DFT-r2SCAN run on a-InGaZnO4 (low density, 4.75 g/cc), O atom (bonded to 2 Ga and 1 Zn; 3.14 Å from the defect) at interstitial H (charge -1; as a hydroxyl; nearest metals Zn at 2.6 Å, Zn at 2.6 Å, In at 2.7 Å, Ga at 2.8 Å and Ga at 3.1 Å) (remark: not checked against measurements; a learned potential made the glass; metals trap two of the electrons, and in HSE06 such forms are almost never as stable as charge +1; without the cell's charged background, about 0.2 eV higher per unit of positive charge; with the core hole its sign may differ) finished: O 1s binding energy shift in the initial-state approximation, relative to the O mean in the pristine film = 0.15 eV, initial-state contribution to the O 1s binding energy shift, referenced to the same atom with no defect present = -0.38 eV